Computed values

When the (001) surface of Y4AsSe3 (I4/mmm) is calculated with RPBE, the adsorption energy of whole H2O in RPBE is -0.49 eV.
We ran RPBE on the (110) surface of Ni2TiSi (Fm-3m) and found that its adsorption energy of whole H2O in RPBE is -0.70 eV.
When the (100) surface of Ru4Al3B2 (P4/mmm) is calculated with RPBE, the adsorption energy of whole H2O in RPBE is -0.41 eV.
We ran RPBE on the (001) surface of La5Te7 (C2/m) and found that its adsorption energy of whole H2O in RPBE is -0.71 eV.